DFT (r2SCAN) predicts that a B interstitial defect in Mo2C (No. 60) (most stable site, B next to 6 Mo and 2 C) has a shortest B-Mo interatomic distance of 2.15 Å, a shortest B-C interatomic distance of 2.48 Å and a d(B–nearest ideal Mo site) of 2.07 Å.